Computed values

non-crystalline LaAlO3, reaction La-O + HCl → La-Cl + H-O of one molecule with one La-O bond, at one 2.6 Å bond picked for a low product, with the attacked La bonded to 7 O, and the leaving O to 4 La at angles of 97°, 113° and 126° to the bond | PBE0-D3(BJ) on r²SCAN+rVV10 geometries (remark: a learned potential made the glass) | computed zone-centre energy gap of the cell prior to the molecule's arrival: 6.00 eV
amorphous In-Ga-Zn oxide (In:Ga:Zn = 1:2:1), O atom (neighbours Ga at 1.83 Å (which has 4 O), Ga at 1.85 Å (5 O), Zn at 1.97 Å (4 O), Ga at 2.31 Å (4 O); 3.03 Å from the defect) at an O vacancy (charge 0; the missing O was bonded to 1 In and 2 Ga; nearest metals Ga at 1.5 Å, Ga at 1.6 Å, In at 2.3 Å, Zn at 2.9 Å and Zn at 2.9 Å) | r²SCAN with half a core hole (remark: such values missed their lab check; a learned potential made the glass) | chemical shift of the O K absorption edge onset vs. the same atom with the defect absent: -0.43 eV | O K-edge XAS spectral centroid relative to that of the same atom in the absence of the defect: 0.02 eV
unsupported 6-cation-layer (111) slab cleaved from ferroelectric o-HfO2 (Pca21), polar axis c, with 1 × (OH⁻ added on the positive face and H⁺ added on the negative face), doped with 1 Ti for Hf per 45 Å² cell, dopants in the outermost cation layer at the polarization's negative face | r²SCAN+rVV10 (remark: this method missed its lab check) | segregation energy ΔE_seg with respect to the slab's middle layers (negative values favour segregation): -0.293 eV per Ti
o-hafnium oxide [Pca21, #29], hafnium-site aluminum next to hafnium-site silicon, charge 0, spin 1/2, about C1 symmetry, nucleus: Hf with 7 O at 2.04 to 2.25 Å, 2.25 Å from the atom with the most spin | HSE (remark: a lower, rearranged state exists; the electron may be partly the host's own; the isotropic part lacks core polarization) | isotropic component of the ¹⁷⁷Hf hyperfine tensor: -13.6 MHz | ¹⁷⁷Hf anisotropic hyperfine parameter b (A∥ = a + 2b): -0.54 MHz
Ti(N(CH3)2)3Cp adsorbed on Si-terminated C54-TiSi2(111) precovered with 13.2 H per nm², 1.82 nm² cell | rev-vdW-DF2 (remark: this method missed its lab check on clean surfaces; the search may have missed a lower arrangement of the layer; may include a further rebuilding of the surface) | E_form vs. Ti(N(CH3)2)3Cp(g): -0.72 eV
splitting of surface-bound CH3CH(CH3)NCH2 into surface-bound CH3CH(CH3)NCH and one hydrogen adatom on the nickel/silicon-terminated (010) face of NiSi (b the shortest axis, c the longest) | RPBE//rev-vdW-DF2 | activation barrier relative to the adsorbed reactant: 1.08 eV | saddle-point energy with respect to the gaseous reactant: -0.27 eV
amorphous In-Ga-Zn oxide (In:Ga:Zn = 3:2:1), Zn atom (bonded to 6 O at 2.08 to 2.47 Å), defect-free, quenched sample 5 | r²SCAN with semicore states (remark: such values missed their lab check; a learned potential made the glass) | ⁶⁷Zn C_Q: 21.2 MHz
clean Ir(111), band of the C-H stretch of CH3 bonded to N (the lower in wavenumber of 2 such; 3 modes per cell) at the reacting site after the step Ti(NMe2)4 → Ti(NMe2)3* + NMe2*, 1.0 nm² cell | r²SCAN+rVV10 (remark: such values missed their lab check in r2SCAN+rVV10; the product may have lower forms) | harmonic wavenumber of the lowest mode in the band: 2856 cm⁻¹ | highest harmonic frequency in the band: 2902 cm⁻¹